Relaxed structures from a DFT study of interstitial C near the interface of amorphous HfO2 on amorphous InGaZn4O7

They can include metastable forms and reference structures, such as a clean host or a free molecule. Learned potentials proposed many of the starting structures, and made any amorphous part.

A periodic cell (CGa11Hf40In11O157Zn44), relaxed in r2SCAN:
264
Lattice="11 0 0 0 11 0 0 0 26.5684" pbc="T T T"
O 4.456 8.632 0.045
O 0.045 6.992 0.485
O 3.091 6.405 0.588
O 9.437 9.005 0.693
In 1.516 2.605 0.845
Zn 7.309 7.213 1.03
O 6.748 9.063 0.981
O 2.034 10.006 1.172
Zn 0.327 10.95 1.166
O 6.247 5.592 1.253
Zn 2.945 8.333 1.337
C 9.641 10.074 1.311
Zn 5.643 2.036 1.494
O 1.401 4.553 1.492
O 5.265 0.122 1.568
In 7.676 10.852 1.847
O 10.843 1.832 2.034
Zn 4.423 5.777 1.981
Zn 3.377 0.083 2.106
Zn 10.127 7.27 2.093
O 7.533 1.881 2.447
O 2.597 1.851 2.5
O 5.09 3.612 2.49
Zn 5.533 9.091 2.537
O 8.918 4.289 2.689
Zn 6.903 4.373 2.657
Ga 9.243 2.506 2.781
O 8.371 7.239 2.799
O 4.229 7.758 2.786
Zn 1.409 5.191 3.272
Zn 0.904 1.88 3.721
O 3.343 5.487 3.699
O 0.037 6.493 3.709
O 6.889 9.963 3.718
In 3.608 3.264 3.828
O 10.175 9.219 3.962
O 3.897 10.54 3.969
In 8.897 5.721 4.246
Zn 8.211 8.695 4.378
Zn 5.638 0.24 4.458
O 9.847 1.911 4.509
O 1.609 3.548 4.492
Ga 3.621 7.159 4.495
O 6.952 4.889 4.607
O 2.123 8.366 4.561
Zn 10.033 10.984 4.703
Ga 0.32 8.005 4.767
O 4.944 2.092 5.014
O 1.209 0.344 5.085
Ga 2.65 10.058 5.168
Zn 6.297 3.376 5.506
O 8.166 7.229 5.693
O 4.965 7.438 5.702
O 9.929 4.961 5.931
Zn 0.918 4.695 5.993
Zn 9.476 3.054 6.136
Zn 6.414 6.171 6.116
O 8.835 10.476 6.143
O 2.19 6.055 6.44
O 5.915 10.897 6.439
O 10.989 7.962 6.573
Ga 1.121 1.364 6.653
Zn 4.598 1.358 6.792
O 7.674 2.455 6.757
Zn 5.287 9.02 6.777
O 5.275 4.531 6.891
O 3.252 9.578 6.869
Ga 7.604 0.539 6.966
O 0.347 2.98 6.962
O 2.788 1.196 7.421
In 9.383 6.611 7.36
Zn 10.107 9.593 7.363
Zn 3.624 5.299 7.496
Zn 1.844 7.587 7.639
O 0.118 0.258 7.737
O 7.557 5.554 7.987
In 6.525 3.685 8.44
O 6.297 8.365 8.357
O 5.187 2.049 8.519
Ga 2.612 10.468 8.465
Zn 0.593 3.904 8.744
O 10.648 5.602 8.742
O 7.659 0.296 8.773
O 9.349 8.41 8.765
O 2.551 4.144 8.928
O 3.475 6.899 8.885
O 1.453 9.057 8.87
Zn 3.266 2.363 9.232
Ga 0.211 0.932 9.459
Zn 4.59 8.373 9.472
Zn 5.706 0.571 9.638
In 6.693 6.48 9.637
O 4.163 10.269 9.587
O 10.635 2.599 9.827
In 7.66 9.364 9.82
O 2.011 0.771 9.851
O 5.326 4.893 10.049
In 10.916 8.947 10.321
Zn 8.246 1.366 10.443
O 7.35 3.13 10.413
O 10.077 10.88 10.393
In 3.274 5.509 10.467
Ga 10.254 5.928 10.483
O 8.403 6.127 10.891
O 6.024 8.02 10.877
O 4.064 2.092 11.045
O 6.87 0.005 11.109
O 0.513 7.119 11.095
Zn 5.565 3.347 11.374
O 8.911 8.876 11.508
In 3.316 10.982 11.535
Zn 8.399 4.27 11.642
O 10.403 4.554 11.724
Zn 10.756 2.632 11.788
O 1.575 9.793 11.929
O 2.274 4.592 12.088
O 3.706 6.885 12.117
Zn 2.061 7.957 12.174
O 9.072 1.599 12.302
Zn 9.402 10.631 12.258
Zn 2.739 2.666 12.403
Zn 8.297 7.391 12.561
Ga 5.154 7.949 12.61
O 4.701 9.743 12.596
O 1.015 1.821 12.971
Zn 6.374 10.779 12.959
Zn 0.568 5.449 13.061
O 5.143 4.009 13.167
O 6.548 7.011 13.422
O 3.709 0.943 13.462
O 8.185 4.1 13.566
Zn 3.487 5.127 13.608
Zn 1.054 10.861 13.692
O 6.547 1.616 13.791
O 1.404 7.11 13.782
Ga 8.279 2.271 13.884
O 9.565 6.659 13.87
O 10.223 9.964 13.87
Zn 6.484 5.072 13.987
Zn 10.763 8.116 14.325
O 7.184 9.576 14.27
O 2.957 3.211 14.392
O 10.95 4.265 14.622
Zn 4.087 10.266 14.606
Hf 4.81 2.234 14.675
O 4.538 8.201 14.713
O 2.201 9.716 14.877
Hf 1.146 2.688 14.987
O 9.354 1.521 15.178
Hf 9.301 5.248 15.33
O 3.135 5.752 15.435
Hf 2.601 7.706 15.42
Hf 8.763 10.314 15.364
Hf 6.532 7.83 15.525
O 1.008 0.848 15.599
O 7.292 5.879 15.606
O 4.777 0.682 16.016
O 5.133 3.762 16.027
O 8.494 8.331 16.1
O 8.234 3.74 16.224
O 0.671 7.941 16.153
O 7.549 0.469 16.509
O 10.268 9.99 16.615
O 1.869 3.296 16.804
Hf 1.335 10.268 16.858
O 5.42 6.568 17.003
O 5.901 9.102 16.993
Hf 3.425 4.616 17.108
O 9.851 6.013 17.108
Hf 8.77 2.044 17.225
O 2.926 8.763 17.188
Hf 6.646 4.707 17.372
Hf 10.124 8.02 17.452
Hf 5.877 0.068 17.651
O 10.299 3.495 18.049
O 1.994 0.67 18.083
Hf 4.507 7.919 18.18
O 10.213 1.016 18.28
O 7.292 2.866 18.33
O 3.024 6.214 18.3
Hf 0.956 2.279 18.514
O 4.933 4.26 18.485
O 0.352 9.384 18.641
O 7.734 5.801 18.733
O 8.779 8.661 18.894
O 7.566 0.296 18.968
O 4.764 9.871 18.958
O 5.131 1.472 19.184
O 2.372 3.775 19.205
Hf 9.62 5.088 19.166
O 0.344 6.82 19.291
Hf 9.424 10.585 19.563
O 5.696 7.414 19.801
Hf 4.248 3.2 20.065
Hf 1.902 5.652 20.059
Hf 7.277 1.974 20.301
Hf 7.721 7.667 20.272
O 8.716 3.623 20.372
Hf 1.13 8.757 20.35
O 0.691 1.959 20.516
O 2.824 7.556 20.595
O 2.454 10.287 20.621
Hf 4.412 10.953 20.558
O 0.009 4.648 20.715
O 9.05 1.105 20.828
O 9.055 6.394 20.905
O 5.961 3.395 21.077
O 10.946 10.321 21.055
O 3.405 1.649 21.206
O 3.642 4.965 21.166
O 8.423 9.507 21.276
O 6.232 0.509 21.402
Hf 10.075 2.716 21.564
Hf 4.756 7.356 21.634
Hf 1.646 0.71 21.884
O 4.797 9.429 21.867
O 0.072 7.953 22.028
O 6.773 7.97 22.13
O 1.504 5.899 22.263
Hf 10.302 5.869 22.427
O 7.929 2.511 22.642
O 5.815 5.857 22.59
Hf 6.689 10.028 22.679
O 10.877 1.112 22.949
O 1.774 3.144 22.889
Hf 6.612 4.033 22.94
Hf 9.998 9.851 22.866
Hf 2.992 4.576 23.082
O 1.625 9.723 23.1
O 10.383 3.923 23.195
O 8.34 5.441 23.394
O 3.687 7.394 23.354
Hf 1.661 7.684 23.423
O 4.684 3.439 23.574
O 8.369 10.841 23.57
O 8.965 8.157 23.672
O 2.374 0.956 23.871
Hf 7.171 7.039 24.023
O 5.804 0.603 24.205
O 0.082 6.606 24.396
Hf 0.597 2.421 24.492
O 6.221 8.908 24.496
Hf 7.822 1.477 24.656
O 2.577 5.667 24.748
Hf 4.112 1.872 24.83
O 10.777 9.646 24.833
O 7.244 3.548 24.945
Zn 9.206 4.111 24.869
O 9.614 2.082 25.099
O 5.681 6.1 25.176
Hf 1.897 10.38 25.151
O 2.148 8.317 25.304
Hf 4.013 7.142 25.428
Hf 9.937 7.918 25.488
O 2.455 2.976 25.555
O 3.773 0.037 25.766
O 0.064 4.069 25.754
O 8.223 6.933 25.854
Hf 5.673 10.192 26.039
O 0.906 0.934 26.099
Zn 6.015 4.434 26.224
O 7.33 0.45 26.334
O 5.107 2.688 26.337
Hf 1.249 5.582 26.325

A periodic cell (CGa11Hf40In11O157Zn44, charge +1, net moment 1 μB), relaxed in r2SCAN:
264
Lattice="11 0 0 0 11 0 0 0 26.5684" pbc="T T T"
O 4.436 8.626 0.085
O 0.02 6.977 0.443
O 3.065 6.404 0.604
O 9.47 9.06 0.716
In 1.57 2.585 0.848
Zn 7.298 7.192 1.043
O 6.738 9.053 1.034
Zn 0.362 0.004 1.258
O 6.239 5.579 1.265
O 1.978 9.967 1.319
C 9.633 10.062 1.341
Zn 2.942 8.31 1.411
O 5.273 0.153 1.547
Zn 5.535 2.058 1.492
O 1.353 4.531 1.478
In 7.538 10.884 1.824
Zn 4.434 5.817 2.007
Zn 10.098 6.994 2.04
Zn 3.397 0.044 2.141
O 10.889 1.796 2.064
O 2.653 1.849 2.502
O 7.621 1.851 2.455
O 5.157 3.589 2.543
Zn 5.577 8.961 2.642
O 8.964 4.295 2.704
Zn 6.944 4.382 2.665
Ga 9.296 2.51 2.821
O 8.393 7.211 2.786
O 4.21 7.715 2.863
Zn 1.433 5.161 3.257
Zn 0.963 1.878 3.745
O 3.361 5.44 3.682
O 0.061 6.474 3.702
O 6.928 9.964 3.709
In 3.653 3.261 3.864
O 10.187 9.28 3.946
O 3.943 10.522 3.985
In 8.909 5.728 4.288
Zn 5.669 0.232 4.484
O 9.907 1.937 4.545
O 1.647 3.544 4.503
O 2.121 8.374 4.535
Zn 8.271 8.76 4.469
O 6.984 4.885 4.621
Ga 3.546 7.061 4.626
Ga 0.316 8.03 4.711
Zn 10.087 0.015 4.768
O 4.987 2.079 5.029
O 1.25 0.348 5.092
Ga 2.675 10.04 5.166
Zn 6.345 3.364 5.517
O 8.192 7.244 5.701
O 4.99 7.421 5.71
O 9.982 4.986 5.949
Zn 0.98 4.744 5.979
Zn 6.437 6.165 6.138
O 8.835 10.425 6.131
Zn 9.529 3.079 6.178
O 2.328 6.128 6.296
O 5.941 10.881 6.45
O 0.029 7.966 6.534
Ga 1.155 1.393 6.654
Zn 4.638 1.359 6.807
O 7.721 2.446 6.758
Zn 5.311 9.002 6.779
O 5.29 4.516 6.883
O 3.246 9.522 6.873
Ga 7.638 0.527 6.971
O 0.424 3.031 6.959
O 2.82 1.167 7.406
In 9.414 6.635 7.373
Zn 10.178 9.597 7.372
Zn 3.662 5.331 7.507
Zn 1.929 7.688 7.551
O 0.055 0.344 7.697
O 7.569 5.566 7.972
In 6.539 3.695 8.445
O 6.318 8.366 8.36
O 5.202 2.057 8.528
Ga 2.635 10.486 8.467
O 10.666 5.612 8.742
O 7.673 0.304 8.775
Zn 0.61 3.92 8.755
O 9.374 8.422 8.754
O 1.406 9.126 8.809
O 2.574 4.176 8.898
O 3.46 6.933 8.857
Zn 3.279 2.388 9.231
Ga 0.208 0.952 9.442
Zn 4.611 8.381 9.476
In 6.713 6.49 9.636
O 4.169 10.276 9.587
Zn 5.716 0.58 9.65
O 2.013 0.801 9.829
O 10.642 2.621 9.825
In 7.682 9.375 9.816
O 5.324 4.918 10.031
In 10.934 8.966 10.324
Zn 8.25 1.384 10.44
O 7.352 3.15 10.413
O 10.084 10.895 10.381
In 3.269 5.541 10.456
Ga 10.274 5.945 10.483
O 8.42 6.141 10.883
O 6.036 8.031 10.875
O 4.066 2.108 11.04
O 6.883 0.012 11.108
O 0.544 7.134 11.072
Zn 5.563 3.372 11.368
In 3.314 0.003 11.533
O 8.929 8.885 11.501
Zn 8.412 4.287 11.639
O 10.414 4.571 11.723
Zn 10.763 2.645 11.785
O 1.575 9.809 11.911
O 2.282 4.607 12.077
O 3.709 6.907 12.098
Zn 2.067 7.976 12.172
Zn 9.407 10.647 12.247
O 9.077 1.615 12.292
Zn 2.741 2.683 12.401
Zn 8.299 7.406 12.555
Ga 5.157 7.966 12.604
O 4.698 9.759 12.588
O 1.018 1.834 12.972
Zn 6.372 10.791 12.954
Zn 0.575 5.456 13.064
O 5.142 4.023 13.162
O 6.55 7.022 13.413
O 3.705 0.959 13.457
O 8.188 4.112 13.561
Zn 3.489 5.138 13.605
Zn 1.047 10.881 13.689
O 6.544 1.627 13.783
O 1.401 7.123 13.77
Ga 8.275 2.283 13.87
O 9.563 6.67 13.864
O 10.221 9.979 13.863
Zn 6.485 5.084 13.977
Zn 10.758 8.13 14.311
O 7.177 9.583 14.264
O 2.959 3.227 14.39
O 10.95 4.276 14.623
Zn 4.083 10.278 14.598
Hf 4.809 2.244 14.671
O 4.533 8.21 14.7
O 2.194 9.733 14.869
Hf 1.15 2.703 14.988
O 9.339 1.526 15.167
Hf 9.298 5.259 15.322
O 3.127 5.765 15.433
Hf 2.594 7.719 15.404
Hf 8.754 10.326 15.354
Hf 6.528 7.836 15.513
O 0.995 0.865 15.606
O 7.287 5.888 15.601
O 4.773 0.689 16.009
O 5.131 3.773 16.024
O 0.661 7.951 16.139
O 8.486 8.338 16.091
O 8.228 3.753 16.22
O 7.546 0.47 16.516
O 10.256 10.001 16.608
O 1.872 3.307 16.809
Hf 1.323 10.273 16.85
O 5.407 6.562 16.995
O 5.893 9.101 16.987
Hf 3.424 4.632 17.104
O 9.84 6.017 17.108
Hf 8.767 2.055 17.206
O 2.915 8.761 17.179
Hf 6.635 4.707 17.361
Hf 10.11 8.025 17.434
Hf 5.866 0.065 17.645
O 10.293 3.498 18.041
O 1.981 0.668 18.085
Hf 4.5 7.921 18.165
O 10.191 1.02 18.282
O 7.28 2.853 18.316
O 3.019 6.217 18.319
Hf 0.948 2.279 18.508
O 4.925 4.257 18.485
O 0.34 9.379 18.624
O 7.72 5.807 18.737
O 8.773 8.646 18.896
O 7.534 0.266 18.979
O 4.747 9.868 18.951
O 5.125 1.467 19.191
O 2.358 3.768 19.221
Hf 9.609 5.083 19.158
O 0.336 6.814 19.299
Hf 9.402 10.581 19.545
O 5.67 7.4 19.798
Hf 4.237 3.195 20.059
Hf 1.888 5.645 20.062
Hf 7.701 7.636 20.249
Hf 7.253 1.958 20.284
Hf 1.107 8.748 20.335
O 8.694 3.607 20.364
O 0.667 1.952 20.511
O 2.787 7.546 20.642
O 2.436 10.278 20.626
Hf 4.395 10.942 20.556
O 10.989 4.638 20.711
O 9.021 1.087 20.829
O 9.032 6.374 20.91
O 10.922 10.312 21.036
O 5.95 3.381 21.081
O 3.388 1.643 21.202
O 3.64 4.968 21.175
O 8.399 9.491 21.279
O 6.21 0.5 21.417
Hf 10.047 2.701 21.554
Hf 4.737 7.324 21.63
Hf 1.626 0.712 21.867
O 4.788 9.405 21.853
O 0.059 7.939 22.014
O 6.757 7.935 22.123
O 1.487 5.872 22.266
Hf 10.29 5.85 22.413
O 5.796 5.836 22.621
Hf 6.682 9.991 22.648
O 7.921 2.494 22.662
Hf 9.978 9.846 22.839
O 1.75 3.124 22.885
Hf 6.588 4.007 22.944
O 10.854 1.092 22.951
Hf 2.973 4.553 23.078
O 1.573 9.721 23.092
O 10.36 3.902 23.187
O 8.323 5.424 23.424
O 3.687 7.395 23.364
Hf 1.666 7.674 23.387
O 4.66 3.412 23.572
O 8.953 8.127 23.645
O 8.342 10.818 23.564
O 2.357 0.943 23.866
Hf 7.142 7.023 24.018
O 5.766 0.608 24.251
O 0.084 6.597 24.37
Hf 0.56 2.419 24.488
O 6.194 8.901 24.494
Hf 7.81 1.457 24.641
O 2.579 5.654 24.75
Hf 4.088 1.847 24.82
O 10.734 9.647 24.843
Zn 9.17 4.095 24.858
O 7.204 3.519 24.957
O 9.59 2.066 25.113
Hf 1.848 10.371 25.113
O 5.665 6.114 25.206
O 2.129 8.321 25.283
Hf 3.987 7.146 25.444
Hf 9.935 7.89 25.425
O 2.41 2.973 25.539
O 0.024 4.077 25.729
O 3.721 0.015 25.788
O 8.207 6.988 25.87
Hf 5.63 10.176 26.029
O 0.878 0.905 26.126
Zn 5.98 4.431 26.222
O 7.346 0.381 26.32
O 5.029 2.713 26.344
Hf 1.237 5.554 26.302

A periodic cell (CGa11Hf40In11O157Zn44, charge +2), relaxed in r2SCAN:
264
Lattice="11 0 0 0 11 0 0 0 26.5684" pbc="T T T"
O 4.495 8.584 0.112
O 0.003 6.826 0.443
O 2.989 6.469 0.707
O 7.054 9.04 0.711
O 9.989 9.15 0.867
In 1.418 2.321 1.038
Zn 7.392 7.076 1.011
In 8.495 10.644 0.959
O 6.234 5.495 1.265
O 2.016 10.001 1.301
Zn 6.03 1.684 1.386
Zn 3.047 8.401 1.485
O 5.186 10.902 1.458
O 1.33 4.327 1.582
Zn 4.518 5.999 1.938
Zn 0.292 10.19 2.039
Zn 10.155 7.53 2.087
Zn 3.432 0.044 2.233
O 7.946 1.241 2.189
O 10.931 1.336 2.208
Zn 5.892 9.185 2.379
O 5.48 3.127 2.542
O 2.676 1.801 2.593
Zn 6.967 4.314 2.676
O 8.418 7.05 2.679
O 8.924 3.986 2.763
O 4.485 7.856 2.781
Ga 9.31 2.219 2.882
Zn 1.54 5.178 3.29
O 3.533 5.476 3.597
O 0.14 6.516 3.605
In 3.82 3.223 3.736
O 10.632 9.367 3.726
O 6.991 9.934 3.765
Zn 1.039 1.853 3.886
O 3.967 10.604 4.072
In 9.001 5.676 4.153
Ga 3.834 7.169 4.447
Zn 5.76 0.218 4.455
O 1.803 3.554 4.492
O 2.309 8.33 4.51
O 9.97 1.838 4.623
O 7.039 4.876 4.612
Ga 0.493 7.982 4.684
Zn 10.144 10.901 4.819
Zn 7.923 8.826 4.893
O 5.049 2.065 5.062
O 1.285 0.282 5.181
Ga 2.745 10.021 5.231
Zn 6.399 3.35 5.514
O 8.268 7.18 5.684
O 5.111 7.408 5.718
O 10.031 4.96 5.867
Zn 1.034 4.681 5.981
O 8.855 10.301 6.133
Zn 9.562 3.069 6.173
Zn 6.514 6.099 6.151
O 2.282 6.059 6.417
O 0.066 7.981 6.462
O 5.992 10.852 6.47
Ga 1.179 1.356 6.714
Zn 4.668 1.333 6.803
O 7.773 2.407 6.76
Zn 5.335 8.994 6.809
O 5.337 4.494 6.901
O 3.298 9.463 6.923
Ga 7.688 0.496 6.971
O 0.461 3.007 6.961
In 9.484 6.585 7.332
O 2.852 1.114 7.444
Zn 10.293 9.553 7.425
Zn 3.683 5.275 7.49
Zn 1.969 7.627 7.584
O 0.003 0.36 7.721
O 7.622 5.528 7.967
O 6.361 8.342 8.37
O 5.232 2.018 8.541
In 6.568 3.659 8.452
Ga 2.661 10.442 8.495
O 10.682 5.575 8.74
O 7.726 0.27 8.776
Zn 0.652 3.898 8.759
O 9.423 8.37 8.754
O 1.372 9.113 8.77
O 2.609 4.131 8.923
O 3.496 6.917 8.887
Zn 3.309 2.345 9.237
Ga 0.21 0.936 9.472
Zn 4.644 8.358 9.488
Zn 5.746 0.53 9.639
In 6.733 6.462 9.612
O 4.184 10.244 9.617
O 2.014 0.757 9.847
O 10.668 2.614 9.841
In 7.731 9.342 9.803
O 5.346 4.895 10.041
Zn 8.26 1.366 10.437
O 7.364 3.126 10.427
In 10.952 8.945 10.353
O 10.089 10.872 10.406
In 3.287 5.51 10.457
Ga 10.273 5.925 10.473
O 8.421 6.127 10.885
O 6.059 7.995 10.879
O 4.059 2.087 11.063
O 0.556 7.1 11.071
O 6.906 10.976 11.106
Zn 5.566 3.347 11.368
O 8.938 8.855 11.511
In 3.304 10.99 11.542
Zn 8.404 4.281 11.651
O 10.4 4.567 11.741
Zn 10.756 2.645 11.795
O 1.565 9.782 11.92
O 2.268 4.597 12.082
O 3.704 6.874 12.129
Zn 2.067 7.948 12.179
Zn 9.37 10.633 12.248
O 9.071 1.612 12.3
Zn 2.731 2.681 12.407
Zn 8.263 7.383 12.549
Ga 5.154 7.953 12.571
O 4.679 9.737 12.591
Zn 6.347 10.777 12.94
O 1.006 1.832 12.991
Zn 0.567 5.455 13.066
O 5.128 4.005 13.163
O 6.511 7.024 13.438
O 3.685 0.943 13.474
O 8.164 4.117 13.582
Zn 3.492 5.152 13.58
Zn 1.012 10.883 13.685
O 6.521 1.611 13.776
O 1.349 7.14 13.781
Ga 8.246 2.281 13.856
O 9.508 6.682 13.894
O 10.179 9.995 13.879
Zn 6.455 5.081 13.991
Zn 10.707 8.143 14.307
O 7.123 9.584 14.282
O 2.946 3.228 14.419
O 10.924 4.292 14.646
Zn 4.047 10.269 14.608
Hf 4.79 2.235 14.667
O 4.475 8.236 14.752
O 2.139 9.754 14.887
Hf 1.125 2.715 14.987
O 9.277 1.536 15.186
Hf 9.261 5.268 15.335
O 3.097 5.785 15.395
Hf 2.532 7.735 15.411
Hf 8.697 10.344 15.354
Hf 6.468 7.844 15.522
O 0.939 0.894 15.633
O 7.242 5.902 15.623
O 4.732 0.702 16.03
O 5.122 3.788 16.015
O 8.424 8.361 16.116
O 0.597 7.972 16.157
O 8.184 3.776 16.253
O 7.49 0.474 16.535
O 10.194 10.03 16.618
O 1.826 3.33 16.829
Hf 1.261 10.296 16.855
Hf 3.389 4.644 17.046
O 5.335 6.558 17.01
O 5.835 9.1 17.016
O 9.782 6.038 17.14
Hf 8.705 2.063 17.211
O 2.837 8.784 17.198
Hf 6.569 4.716 17.357
Hf 10.034 8.061 17.432
Hf 5.809 0.06 17.652
O 1.924 0.685 18.105
O 10.235 3.51 18.068
Hf 4.41 7.932 18.165
O 10.13 1.042 18.307
O 7.217 2.865 18.332
O 2.927 6.202 18.264
Hf 0.902 2.303 18.508
O 4.849 4.248 18.477
O 0.238 9.433 18.657
O 7.648 5.848 18.765
O 8.699 8.677 18.915
O 7.475 0.284 18.995
O 4.686 9.876 18.973
O 5.049 1.49 19.222
Hf 9.545 5.101 19.152
O 2.279 3.761 19.274
O 0.294 6.872 19.343
Hf 9.345 10.61 19.547
O 5.586 7.387 19.787
Hf 1.852 5.675 20.032
Hf 4.15 3.22 20.061
Hf 7.622 7.594 20.196
Hf 7.168 1.977 20.285
Hf 1.022 8.754 20.33
O 8.596 3.656 20.386
O 0.614 1.982 20.538
O 2.759 7.61 20.526
O 2.35 10.293 20.586
Hf 4.307 10.97 20.554
O 10.941 4.648 20.703
O 8.948 1.115 20.842
O 9.021 6.415 20.877
O 5.869 3.426 21.093
O 3.615 5.087 21.093
O 10.848 10.347 21.101
O 3.29 1.651 21.242
O 8.309 9.49 21.313
O 6.14 0.484 21.404
Hf 9.981 2.728 21.524
Hf 4.636 7.388 21.584
Hf 1.537 0.68 21.858
O 4.688 9.415 21.875
O 6.686 7.879 22.093
O 10.932 8.025 22.057
O 1.435 5.986 22.246
Hf 10.284 5.872 22.36
O 7.794 2.504 22.643
Hf 6.599 9.951 22.607
O 5.557 5.848 22.669
Hf 9.779 9.828 22.833
Hf 6.579 4.118 22.89
O 10.8 1.284 22.968
O 1.967 3.451 23.123
Hf 3.241 4.907 23.109
O 1.724 9.761 23.086
O 10.294 3.935 23.191
O 8.205 5.516 23.283
O 3.512 7.197 23.34
Hf 1.505 7.734 23.438
O 8.207 10.906 23.564
O 4.71 3.506 23.682
O 2.169 1.067 23.886
O 8.745 8.287 23.854
Hf 7.051 7.077 24.067
O 5.619 0.678 24.163
Hf 0.623 2.68 24.336
O 10.947 6.673 24.343
O 6.043 8.911 24.429
Hf 7.448 1.539 24.493
O 10.768 9.579 24.691
Hf 3.945 1.948 24.849
O 2.532 5.572 24.928
O 7.316 3.608 24.962
Zn 9.05 4.641 25.022
Hf 1.762 10.39 25.065
O 9.482 1.702 25.33
O 5.591 6.128 25.254
O 2.156 8.398 25.278
Hf 3.875 7.136 25.503
Hf 9.913 7.939 25.616
O 3.612 0.033 25.706
O 10.82 4.07 25.724
O 2.243 2.832 25.796
O 8.312 6.643 25.806
O 0.366 0.904 25.984
Hf 5.522 10.199 26.019
C 10.017 0.854 26.096
O 7.116 0.539 26.233
Zn 5.936 4.361 26.24
O 5.104 2.583 26.318
Hf 1.198 5.382 26.477
